| Compound | Symmetry | System | Theory | Remark | Electron band mass [m0] | experimental value |
|---|---|---|---|---|---|---|
| ilmenite-type manganese metagermanate | R$\bar{3}$, rhombohedral | under an applied pressure of 15 GPa | LAK | - | 0.36 | - |
| Sn$_3$S$_2$Se$_4$ | P3m1, trigonal | -0.75% uniaxial deformation along [1$\bar{1}$00] | PBE+D3(BJ) | doubtful | 0.30 | - |
| HfTi$_3$O$_8$ | C222, orthorhombic | +2.25% uniaxial deformation along [100], cell otherwise fixed | PBEsol | - | 0.67 | - |
| YInN$_2$ | R$\bar{3}$m, rhombohedral | constrained to the ScInN$_2$ lattice | WC | - | 0.34 | - |
| TaNbSb$_2$O$_{10}$ | Pm, monoclinic | +1.2% (001) biaxial strain | vdW-DF-C09 | - | 0.39 | - |
| Hf$_3$N$_2$O$_3$ | Cmcm, orthorhombic | +0.75% uniaxial deformation along [001] | PBE | - | 0.91 | - |
| WMoS$_3$Se | - | sheet, ε$_{yy}$ = +1.6%, other strain components zero, y in-plane and ⊥ shortest lattice vector | LDA | - | 0.37 | - |
| SiO$_2$ (silicon(IV) oxide) | P1, triclinic | under biaxial strain of +2% in the (001) plane, other dimensions fixed | LDA | - | 1.46 | SiO2 (amorphous): electron mass = 0.5 m_e (film, tunnelling effective mass, thermally grown thin oxide, Fowler-Nordheim tunnelling) |
| InAl3O6 | Cm | on the lattice of GaAl3O6 | PBEsol | - | 0.36 | - |
| Cd$_2$SeS | Pmn2$_1$, orthorhombic | - | r2SCAN | - | 0.12 | - |
| Pb4MgSe3Te2 | R3m | - | PW91 | - | 0.21 | - |
| Ga$_2$AlSbAs$_2$ | Cm, monoclinic | -2% (001) biaxial strain | PBEsol | - | 0.05 | - |
| BaHfO$_2$S | P4/mmm, tetragonal | - | PBEsol | - | 0.37 | - |
| Sc$_2$MgO$_4$ | R3m, rhombohedral | - | PBEsol | - | 0.81 | - |
| KSrCO$_3$F | P$\bar{6}$m2, hexagonal | +1.5% uniaxial deformation along [0001], cell otherwise fixed | r2SCAN | - | 0.61 | - |
| ScPb$_2$BiO$_6$ | Fm$\bar{3}$m, cubic | - | PBE | - | 0.46 | - |